First-principles data

According to r²SCAN, H_i in low-density a-InGaZnO4 (ρ = 5.53 g/cm³) (site average) (remark: a learned potential made the glass; probably too shallow; leaves out levels buried in the valence band, so may be too shallow) has an occupied Kohn-Sham level of H relative to the CBM, charge state -1 of -1.11 eV.